Y₄Ni₂SnGe₄ (P1̄), gallium replacing germanium (8-fold site), substituted fraction x = 1/12
functional: GGA-PBEsol
ΔE_sub: 0.24 eV